| compound | symmetry | method | average volume per atom [Å^3/atom] |
|---|---|---|---|
| RbTlSe2 | I4/mcm | HSEsol | 30.3 |